Formula & Symmetry & System & Method & Remark & Result \\
\hline
W(C6H6)2(gas) + 3 H2(gas) → W(solid) + C6H6(gas) + 3 C2H4(gas) & - & - & optB88-vdW//rev-vdW-DF2 & this method missed its lab check, putting depositions too far uphill & reaction energy (electronic) -1.94 eV; thermodynamic driving force as ΔG of reaction at 200 °C, each gas at 1 bar -2.15 eV; thermodynamic driving force as ΔG of reaction at 300 °C, each gas at 1 bar -2.28 eV; thermodynamic driving force as ΔG of reaction at 400 °C, each gas at 1 bar -2.40 eV \\
CH3 adsorbed on Si-terminated PtSi(011) (axes b < a < c) precovered with 3.8 CH2CHCH2 per nm² & - & 1.58 nm² cell & optB88-vdW//rev-vdW-DF2 & the same calculation in rev-vdW-DF2 missed its lab check on clean surfaces & energy of adsorption (negative = exothermic) -2.70 eV; change in adsorption energy relative to the clean surface (positive = weaker binding) 0.30 eV \\
polar orthorhombic (Pca21) ZrO2 with uncompensated vacancies on 1.56% of the O sites & - & (111) film at 0% biaxial strain, Zr32O63 cell, uniform polarization reversal with oxygen crossing the cation planes, through Pbcm & r²SCAN+rVV10 & this method missed its lab check; real films switch at far lower fields & intrinsic Ec from the steepest slope of the path (forward) 13.4 MV/cm; intrinsic coercive field from the maximum slope of the switching path, backward 13.5 MV/cm \\
ditantalum silicide & No. 140 & freestanding 0.41-nm-thick (100)-oriented thin film, 4 atomic layers, both faces Si-terminated & PBEsol on rescaled r²SCAN geometries & - & DOS at EF 0.896 states/(eV atom) \\
C-doped AlN (P63mc, 2.78% of Al sites substituted, 1.3×10²¹ cm⁻³) & - & periodic array of neutral dopants, at the undoped r2SCAN lattice, site symmetry m, no spin-orbit coupling & LAK on r²SCAN geometries & not checked against measurements & calculated ε̄_p(maj) − EV of the in-gap C p level, majority spin 2.75 eV; calculated bottom of the majority-spin C p level in the gap above the valence band edge 2.67 eV; calculated upper band edge of the in-gap C p level (majority spin) above the VB edge 2.79 eV; occupation of the majority-spin C-p level between the VBM and CBM 100 %; majority-spin C p gap-level weight on C 50 % \\
one N2 molecule on free-standing monolayer 1H-WS2 with two S vacancies, one in each face at the closest possible separation & - & at the transition state for passing through & r²SCAN+rVV10 & the top is a crossing of two spin states, not a saddle; the spin crossing may be too high; the gas bonds to the opening on its way, and may stay there; the molecule splits and forms again on the way; the molecule can also react with the sheet & in-plane dilation Δr of the opening, as the mean displacement of the closest atoms away from the guest 0.08 angstrom; maximum displacement d_max of any atom in the sheet 0.14 angstrom; energy cost of deforming the sheet 0.34 eV; net magnetic moment 0.00 Bohr magnetons \\
formation of In(CH2)(CH3)2 and NH3 from In(CH3)3 and NH2 via gas-phase abstraction & - & - & PBE0-D3(BJ)//ωB97X-D3(BJ) & - & enthalpy of reaction at 298 K -27.7 kJ mol⁻¹ \\
platinum dialuminide & No. 225 & freestanding 1.25-nm-thick (110)-oriented thin film, 6 atomic layers & RPBE on rescaled r²SCAN geometries & not checked against measurements & E − E_bulk per atom at 0 K 0.211 eV/atom; excess energy per unit nominal surface area at 0 K 1.20 J/m^2 \\
the gas-phase dissociation Co(CO)(NO)(thf)⁺ → Co(CO)(thf) + NO⁺ & - & thf: tetrahydrofuran & ωB97M-V//ωB97X-D3(BJ) & not checked against measurements; spin-contaminated & D(0 K) 4.69 eV \\
Ir-site Si at the commensurate IrAl(110)/TaN(0001) heterointerface, with TaN in the WC structure type and Ta-terminated & - & one solute atom per 1.14 nm², matched at 9:16 surface cells, rotated by 5.9°, TaN strained by -0.4% and -4.2% & DFT (PBEsol) & the same calculation in r2SCAN missed its lab check; an idealized interface, with no sites tried inside the TaN; the conductor would break within itself first & Rice-Wang change in work of separation per solute atom, solute on the TaN fracture surface (negative if embrittling) -0.69 eV \\
atomic N adsorbed on Ru(0001) precovered with 1.3 dmbd per nm² & - & 1.59 nm² cell, dmbd: 2,3-dimethylbutadiene & optB88-vdW//rev-vdW-DF2 & the same calculation in rev-vdW-DF2 missed its lab check on clean surfaces; the clean surface's cell may differ in width & change in adsorption energy relative to the clean surface (positive = weaker binding) -0.06 eV \\
bare C54-TiSi2(001) & - & C atom (bonded to 2 Si and 3 Ti of the surface) of reacted CF (split into C (on Si and Ti) and F (on Ti)), coverage 0.64 per nm² & r²SCAN ΔSCF on r²SCAN+rVV10 geometries & not checked against measurements; the thin slab distorts; the surface is metastable, as it has a lower form; other products may be lower & EB(C 1s) + Φ(adsorbate-free surface) − EB(C 1s of C bonded to 4 H in gas-phase CH4) -4.44 eV; C 1s binding-energy shift excluding final-state relaxation, with the pre-adsorption surface work function added (reference: C bonded to 4 H in gas-phase CH4) 0.51 eV; final-state (FS) term of the C 1s CLS (ref. C bound to 4 H in CH4 gas, adsorbate-free surface WF added) -4.95 eV \\
IGZO & - & O primary knock-on atom (PKA), layered, Ga/Zn-ordered structure, axes b < a < c, bonded to 3 In and 1 Zn, 182-atom cell at 0 K, kicked along [0.54 -0.85 1], 38° from pointing at a bonded neighbour, on a line that passes 0.7 Å from the O atom 4.7 Å ahead, one trajectory after a recoil of 18.8 eV & HSE06 on r²SCAN geometries & not checked against measurements & stored energy of the relaxed damage 6.12 eV \\
alpha-Ga2O3 & R-3c & Ce on Ga's site & DD-RSH-CAM & not checked against measurements & zero-phonon transition energy for hole capture by the q = 0 defect 4.39 eV; reorganisation energy λ for hole capture by a centre of charge 0 1.17 eV; mean phonon energy of the q → q + 1 hole-capture transition with q = 0 77 meV; lower limit of the Huang-Rhys parameter for hole capture at q = 0 15.2; classical energy barrier for hole capture by multiphonon emission at charge 0 2.23 eV; peak emission energy Eem for hole capture at charge 0 (if radiative) 3.23 eV \\
F-for-O substitution in amorphous In-Zn oxide with 1 In to every 3 Zn & - & at an O site originally bonded to Zn at 1.98 Å, Zn at 2.03 Å, Zn at 2.04 Å, In at 2.06 Å & HSE06 (relaxed in HSE06) & a learned potential made the glass; not checked against measurements; one site in one model & Fermi level, counted upwards from the conduction band minimum, at which the ion takes two electrons and parts into a neutral O vacancy and a distant ion (charge +1) 0.85 eV \\
(111)-oriented silicon passivated with one hydrogen atom on each topmost atom & - & ordered monolayer of the alkene C8H7F9 (Si-H* + R-CH=CH2 → Si-CH2CH2R*, R = 1H,1H,2H,2H-perfluorohexyl), 2.23 molecules per nm², 2 per cell & r²SCAN+rVV10 on rev-vdW-DF2 geometries & not checked against measurements & reaction energy per molecule relative to the uncoated surface and gas-phase molecules (negative = favorable) -1.95 eV \\
isolated Zn adatom at the A-type step (square microfacet) of Os(0001) & - & - & r²SCAN+rVV10 & this method missed its lab check on barriers & hop barrier on the terrace at the top of the step 0.101 eV; Ed for hopping along the lower side of the step edge 0.600 eV; barrier for adatom descent by rolling over the step edge, from the upper-edge site 0.044 eV; step-edge (Ehrlich–Schwoebel) barrier for interlayer hopping, descent saddle minus terrace saddle -0.011 eV \\
clean (100) surface of TiN & - & one impact of a neutral 5 eV Cl atom, incident along the normal, aimed at a point 0.1 Å from the highest Ti atom, on a line that passes 0.10 Å from Ti 0.2 Å below the top and 0.10 Å from N 2.2 Å below the top, slab at 0 K, at the moment of the greatest force on the projectile & RPBE on r²SCAN geometries & not checked against measurements; one trajectory, not a mean & potential energy relative to the slab at rest and the projectile at infinity 3.94 eV \\
AlN (0001) face with adsorbed fluorine (F/top-layer Al atomic ratio = 0.75) & - & B atom (bonded to 3 Cl, and to F of the surface) of intact adsorbed BCl3, coverage 1.00 per nm² & r²SCAN+rVV10 & the slab has an unscreened polarization field; a bond of the surface opens & shortest B–Cl bond 1.74 angstrom; longest B-Cl bond distance 1.94 angstrom; boron–fluorine bond distance to the surface 1.46 angstrom; vertical position with respect to the top non-H surface atom prior to adsorption 0.9 angstrom \\
gas-phase dissociation YEt2(OH)⁻ (rearranged) → YEt(OH)⁻ + C2H5 & - & - & ωB97M-V//ωB97X-D3(BJ) & not checked against measurements & D(0 K) 2.23 eV \\
amorphous Ga-Zn oxide (Ga:Zn = 2:1) & - & O atom (bonded to 2 Ga and 1 Zn; 3.72 Å from the defect) at interstitial H (charge +1; as a hydroxyl; nearest metals Ga at 2.4 Å, Ga at 2.5 Å, Zn at 2.5 Å, Ga at 2.6 Å and Ga at 3.4 Å) & HSE06 on r²SCAN geometries & such values missed their lab check; a learned potential made the glass; includes a lasting rearrangement of the glass & ¹⁷O quadrupolar coupling constant C_Q -5.41 MHz \\
H3O⁺-assisted hydrolysis of Si(CH3)3–OH (a cluster mimicking low-k organosilica) at the Si–O bond in water & - & 3 further explicit waters, etchant at 1 mol/L, direct path with no adduct & ωB97M-V/SMD//B3LYP-D4 & this method missed its lab check; a lower path may exist; probably too high, as the hydronium must stay beside the bond & largest free energy barrier at 25 °C measured from the reactants or any preceding minimum 66.8 kJ mol⁻¹; log₁₀(k_TST/s⁻¹) per bond (25 °C, [etchant] = 1 M) 1.1; log_10 of the per-bond second-order Eyring rate constant (M⁻¹ s⁻¹) at 25 °C in the dilute limit 1.1 \\
gallium(III) arsenide & - & Co substitutional on Ga (Co_Ga), charge -1, spin 3/2, about Td symmetry, nucleus: As with 4 Ga at 2.45 to 2.46 Å, 10.12 Å from the atom with the most spin, mean of 12 alike & HSE06 hybrid DFT & - & ⁷⁵As nuclear quadrupole coupling constant -1.75 MHz; nuclear quadrupole coupling asymmetry η 0.28; spin density integrated over the atom's Voronoi cell 0.002 electrons \\
copper dialuminide & No. 140 & random distribution of Ar on the Al sublattice, 6.2 per 100 lattice sites, or 9% of the Al sites, atoms at rest, averaged over directions & LDA + Kubo-Greenwood on PBEsol geometries & the lattice partly rebuilt itself on relaxing; a cell changed shape, which a film might not allow; not fully relaxed & ρ_res 59.8 uOhm cm; residual resistivity per unit defect concentration 9.7 μΩ cm per % of sites \\